According to PBEsol with spin–orbit coupling + Landauer transport, the CsCl-type RuAl(110) / CsCl-type IrAl(110) junction (bottom layer first, strain at most 0.2%, close-packed rows parallel) (remark: the same calculation in r2SCAN missed its lab check on sharp joins of pure metals; an idealized interface) has a specific resistance of 4.42 fΩ m², a mean electron reflection probability (incident from the lower RuAl) of 88.3 %, a mean electron reflection probability (incident from the upper IrAl) of 49.5 % and a Landauer conductance per area of 0.1558 ×10¹⁵ S/m².